Calculated properties

Task: estimate the r²SCAN result for shandite-type Ni₃Tl₂S₂.
Answer: imaginary dielectric function ε2 (interband only) at 0.5 eV 46, imaginary dielectric function ε2 (interband only) at 0.75 eV 25, imaginary dielectric function ε2 (interband only) at 1 eV 20, imaginary dielectric function ε2 (interband only) at 1.25 eV 19, imaginary dielectric function ε2 (interband only) at 1.5 eV 18 and imaginary dielectric function ε2 (interband only) at 2 eV 12

Task: estimate the r²SCAN result for Au1 Sc5 Se4 (I4/m, no. 87).
Answer: reflectivity at 450 nm 37 %, reflectivity at 550 nm 44 %, reflectivity at 633 nm 48 % and reflectivity at 650 nm 50 %

Task: estimate the r²SCAN result for V6AuAs (Pm-3).
Answer: density of states at the Fermi energy including spin-orbit interaction 0.52 per eV per atom

Task: estimate the r²SCAN result for Hf2TiNbC4 (P2/m).
Answer: abs(CQ) for Nb 11.9 MHz and position of the highest-frequency peak in the niobium NQR spectrum 1.82 MHz

Task: estimate the r²SCAN result for the 193Ir Mössbauer spectrum of CoRh2Ir (I4/mmm).
Answer: isomer shift at Ir nuclei with respect to a metallic Ir absorber 0.73 mm/s

Q: What does r²SCAN give for Au1 Hf3 Pt2 Zn3 (P6̄2m, no. 189)?
A: The G-modulus is 58.4 GPa, the modulus of elasticity in tension is 156 GPa, the Poisson ratio is 0.34, the volumetric mass density is 14.1 g/cm3, the K is 157 GPa and the universal anisotropy index (5G_V/GR + KV/KR − 6) is 1.1.

Task: estimate the HSE06 result for Co2 Ge1 O3 (P1̄, no. 2).
Answer: calculated VBM–CBM gap 2.63 eV

Q: What does r2SCAN+rVV10 give for Nb1 S4 V1 (Pm, no. 6)?
A: The average electron effective mass is 4.70 m_0.

Task: estimate the r²SCAN result for As1 Se1 Y2 (R3̄m, no. 166).
Answer: ωp 4.67 eV, rms electron group velocity at EF 7.63 ×10⁵ m/s, product of electrical resistivity ρ and carrier mean free path λ 18.1 ×10⁻¹⁶ Ω m², ωp,min 4.47 eV, max. plasma freq. 4.76 eV and ρλ product along the best axis 17.7 ×10⁻¹⁶ Ω m²

Q: What does r2SCAN shifted to the HSE06 gap give for Cs2Th(AsO4)2 (I41/amd)?
A: The refractive index at 589 nm (E ⊥ c) is 1.71 and the index of refraction along c at a wavelength of 589 nm is 1.73.

Task: estimate the r2SCAN+rVV10 result for C₈H₁₅ClN₂O (P1̄, no. 2).
Answer: effective mass of holes in a direction inclined at 8° to [11̄0] 2.0 m_0 and effective mass of holes in a direction inclined at 9° to [110] 12 m_0

Task: estimate the r2SCAN+rVV10 shifted to the HSE06 gap result for C₂₀H₁₄CuN₁₀O₁₄S₄ (P1̄, no. 2).
Answer: refractive index at 589 nm for light polarized at 52° to a 1.76, refractive index at 589 nm in a direction 13° from the b axis 2.07 and n(589 nm) at 41° from c 2.11

Task: estimate the r²SCAN result for copper pyroarsenate (C2/m, no. 12).
Answer: 3d-projected electron count per Cu site in the occupied bands 9.2, occupied Cu 3d band centre relative to the VBM -1.78 eV, 4s-projected electron count per As site in the occupied bands 0.5, occupied As 4s band centre relative to the VBM -9.72 eV, 4p-projected electron count per As site in the occupied bands 1.2 and occupied As 4p band centre relative to the VBM -5.80 eV

Task: estimate the r²SCAN result for B15 K7 Lu2 O30 Sr1 (R32, no. 155).
Answer: abs(CQ) for Lu 607 MHz and position of the highest-frequency peak in the lutetium NQR spectrum 130 MHz

Q: What does r2SCAN+U give for BaSrCrSnO6 (F-43m)?
A: The absolute value of the spin moment μS at the Cr site (SOC included) is 1.73 Bohr magnetons and the total ms (with SOC) is 2.00 μB per formula unit.

Task: estimate the r²SCAN result for Pt1 Rh1 Si2 Sr1 (I4̄m2, no. 119).
Answer: Sr-4d N(EF) per eV per Sr atom 0.41, Rh-4d N(EF) per eV per Rh atom 0.95, Pt-5d N(EF) per eV per Pt atom 0.48 and Si-3p N(EF) per eV per Si atom 0.41

Q: What does r2SCAN+U give for Ca1 Fe1 O5 Si1 (C2/c, no. 15)?
A: The minimum Si–O interatomic distance is 1.62 angstrom, the minimum Fe–O interatomic distance is 1.81 angstrom and the minimum Ca–O interatomic distance is 2.30 angstrom.

Task: estimate the r2SCAN+rVV10 result for RbKAl2Br8 (R-3).
Answer: effective mass of holes in the a–b plane 12 m_0 and mh* (∥ c) 5.9 m_0

Q: What does r2SCAN+rVV10 give for As2 K3 Nd1 S8 (C2/c, no. 15)?
A: The average QTAIM charge of K is 0.84 e, the average QTAIM charge of Nd is 1.97 e, the average QTAIM charge of As is 1.20 e and the average QTAIM charge of S is -0.86 e.

Task: estimate the r²SCAN result for gold(I) sulfide (Pn3̄m, no. 224).
Answer: energy above the ground-state hull 0.0 meV atom⁻¹, atomisation energy per atom 3.38 eV atom⁻¹, volumetric mass density 9.62 g/cm3 and spin-orbit-corrected formation energy per atom -0.083 eV atom⁻¹
In the lab, Au2S (Pn-3m) shows a density of 11 g/cm³ (cubic, 298 K).

Task: estimate the r2SCAN+rVV10 result for Ca2CdUS6 (R3).
Answer: energy separation between the two highest valence bands 0.01 eV

Q: What does r²SCAN give for Hf4GaAsN2 (P-6m2)?
A: The avg. Bader vol. (Hf) is 13.3 Å³, the avg. Bader vol. (Ga) is 23.2 Å³, the avg. Bader vol. (As) is 21.5 Å³ and the avg. Bader vol. (N) is 12.4 Å³.

Task: estimate the r²SCAN result for Mg1 Ru2 Si1 (Cmcm, no. 63).
Answer: bulk modulus 164 GPa

Task: estimate the r²SCAN result for CaNiZn (Pnma).
Answer: ρλ product along the least favorable axis 19.1 ×10⁻¹⁶ Ω m²

Q: What does r²SCAN give for Ag2 Ba1 Cu1 F6 (P2₁/c, no. 14)?
A: The mean atomic volume is 15.6 Å^3/atom.

Q: What does r2SCAN+rVV10 give for In2 Sc3 Se6 (C2/m, no. 12)?
A: The 3d-projected electron count per Sc site in the occupied bands is 1.7, the 5s-projected electron count per In site in the occupied bands is 1.6, the barycentre of the filled part of the In 5s band referenced to the Fermi energy is -3.46 eV, the 5p-projected electron count per In site in the occupied bands is 1.2, the 4p-projected electron count per Se site in the occupied bands is 4.7 and the barycentre of the filled part of the Se 4p band referenced to the Fermi energy is -2.99 eV.

Q: What does r²SCAN give for Al1 Hf1 Mn4 (F4̄3m, no. 216)?
A: The d ln M/d ln V is 2.09 and the K is 81.0 GPa.

Task: estimate the r2SCAN+rVV10 result for In2 Mg3 S6 (R3, no. 146).
Answer: stiffness coefficient c11 60.5 GPa, stiffness coefficient c12 30.2 GPa, stiffness coefficient c13 25.2 GPa, stiffness coefficient c33 70.2 GPa, stiffness coefficient c44 16.8 GPa and stiffness coefficient c14 -0.2 GPa

Q: What does r²SCAN give for Ag1 P1 Ru1 Sr1 (P4/nmm, no. 129)?
A: The minimum Ru–P interatomic distance is 2.32 angstrom, the minimum Ag–Ag interatomic distance is 2.83 angstrom and the minimum Sr–P interatomic distance is 3.22 angstrom.

Q: What does r²SCAN give for La4 Si7 (C222₁, no. 20)?
A: The DOS at the Fermi level is 0.45 per eV per atom.

Q: What does r²SCAN give for Ca1 Mg2 Sr1 (P4/mmm, no. 123)?
A: The unscreened free-carrier plasma energy ħω_p is 5.03 eV, the minimum unscreened ħω_p over polarizations is 4.98 eV, the ħω of the lowest plasmon is 9.28 eV, the −Re(ε)/Im(ε) at a wavelength of 633 nm is 0.59, the absorptance averaged over the solar spectrum in the opaque limit is 32 % and the T_lum (film thickness 10 nm) is 39 %.

Q: What does r²SCAN give for Ga4 Ir1 Sc5 (P4/mmm, no. 123)?
A: The reflectivity at 450 nm is 54 %, the reflectivity at 550 nm is 57 %, the reflectivity at 633 nm is 58 % and the reflectivity at 650 nm is 59 %.